4H-SiC, Ni replacing Si, ground-state configuration in each charge state | DFT-r2SCAN (remark: not checked against measurements) | relaxation volume ΔV<sub>rel</sub> of the 0 charge state: 1.7 Å^3 | dE_f/dε for biaxial strain in the (001) plane, tension positive, q = 0: -10 meV/% | rate of change of the formation energy with uniaxial-stress tensile strain along [100], q = 0, lowest value over orientations: -52 meV/% | strain derivative of the defect formation energy for uniaxial stress along [100] (tensile strain positive), charge state 0, maximum over defect orientations: 20 meV/%
wurtzite AlN in P63mc, As on N's site, in its lowest form at each charge | DFT-HSE06 (remark: the spin is unsure; not checked against measurements) | ΔV<sub>rel</sub> (q = +2, E<sub>F</sub> = E<sub>V</sub>): 15.9 Å^3 | defect relaxation volume in charge state +2 at E<sub>F</sub> = E<sub>CBM</sub>: 29.9 Å^3 | change in formation energy per unit tensile biaxial strain in the (001) plane for charge state +2 with the Fermi level at the valence band maximum: -185 meV/% | strain derivative of the defect formation energy for uniaxial stress along [100] (tensile strain positive), charge state +2, E<sub>F</sub> at the VBM, minimum over defect orientations: -90 meV/% | upper limit over orientations of the formation energy vs. tensile strain slope, uniaxial stress along [100], charge +2, Fermi energy at the valence band edge: -18 meV/%
diamond cubic Si in Fd-3m, N on Si's site next to Sn on Si's site, in its lowest form at each charge | DFT-r2SCAN | ΔV<sub>rel</sub> (q = -1, E<sub>F</sub> = E<sub>V</sub>): -12.9 Å^3 | defect relaxation volume in charge state -1 at E<sub>F</sub> = E<sub>CBM</sub>: -10.1 Å^3 | change in formation energy per unit tensile biaxial strain in the (001) plane for charge state -1 with the Fermi level at the valence band maximum: 99 meV/% | strain derivative of the defect formation energy for uniaxial stress along [110] (tensile strain positive), charge state -1, E<sub>F</sub> at the VBM, minimum over defect orientations: -17 meV/% | upper limit over orientations of the formation energy vs. tensile strain slope, uniaxial stress along [110], charge -1, Fermi energy at the valence band edge: 110 meV/%
monoclinic HfO<sub>2</sub>, Cd replacing Hf, ground-state configuration in each charge state | DFT-r2SCAN (remark: not checked against measurements) | ΔV<sub>rel</sub> (q = -2, E<sub>F</sub> = E<sub>V</sub>): 9.0 Å^3 | defect relaxation volume in charge state -2 at E<sub>F</sub> = E<sub>CBM</sub>: 7.3 Å^3 | change in formation energy per unit tensile biaxial strain in the (001) plane for charge state -2 with the Fermi level at the valence band maximum: -189 meV/% | rate of change of formation energy with axial tensile strain, stress applied along [100] only, charge -2, electron chemical potential at the valence band maximum: -120 meV/%
InGaZnO<sub>4</sub> in No. 10, Ga self-interstitial, no cation disorder, lowest-energy defect geometry at each charge | DD-r2SCAN (remark: the same atoms are lower as another defect; not checked against measurements) | ΔV<sub>rel</sub> (q = +3, E<sub>F</sub> = E<sub>V</sub>): 22.2 Å^3 | defect relaxation volume in charge state +3 at E<sub>F</sub> = E<sub>CBM</sub>: 33.2 Å^3 | change in formation energy per unit tensile biaxial strain in the (001) plane for charge state +3 with the Fermi level at the valence band maximum: 268 meV/% | rate of change of formation energy with axial tensile strain, stress applied along [100] only, charge +3, electron chemical potential at the valence band maximum: 34 meV/%